Q: What does PET-OMat-S (machine-learned potential) give for Al1 Sb1 V6 [Pm-3] (under biaxial strain of +1.5% in the (111) plane)?
A: The strain-induced change in total energy is 2.282 meV atom⁻¹ and the average in-plane normal stress (+ tensile, − compressive) is 1.941 GPa.